Sr3CuAg [C2/m, #12] | r2SCAN | interband ε2 (3 eV) 3.0 | interband ε2 (5 eV) 2.0
RhCuGe2 [Pmc21, #26] | r2SCAN | interband ε2 (3 eV) 16 | interband ε2 (5 eV) 12
Ta3Ga [I-4, #82] | r2SCAN | interband ε2 (0.5 eV) 76 | interband ε2 (0.75 eV) 52 | interband ε2 (1 eV) 42 | interband ε2 (1.25 eV) 35 | interband ε2 (1.5 eV) 30 | interband ε2 (2 eV) 23
TiNb4Tc5 [P4/mmm] | r2SCAN | interband ε2 (0.5 eV) 22 | interband ε2 (0.75 eV) 21 | interband ε2 (1 eV) 15 | interband ε2 (1.25 eV) 19 | interband ε2 (1.5 eV) 32 | interband ε2 (2 eV) 44